We ran r2SCAN meta-GGA on Sc at the Σ11 (332) symmetric tilt grain boundary about [1-10] in bcc Mo (one solute atom per 0.93 nm²) (remark: not checked against measurements) and found that its surface segregation energy from a substitutional site in bulk Mo, solute at its most stable site on either fracture surface (negative if bound) is -1.55 eV.